{"compound": "Si(110) with adsorbed H covering the rest of the surface", "system": "band of the Si-H stretch of SiH bonded to Ge and two Si (one mode per cell) at the reacting site after the step SiH2Cl* → SiH* + HCl(g) (at two bonded surface atoms (Ge-SiH2Cl and Ge-H)), 1.3 nm² cell", "method": "r2SCAN+rVV10", "remark": "the product may have lower forms", "harmonic frequency ω [cm⁻¹]": 2144, "anharmonic vibrational frequency in the Morse approximation [cm⁻¹]": 2064, "ω_harm (D in place of H) [cm⁻¹]": 1542}